Crystal  Space group  Method  Resistivity ρ at 300 K [μΩ-cm]
cubic W5Ti3  No. 229  r2SCAN  18
hexagonal InNiTi  No. 194  r2SCAN  38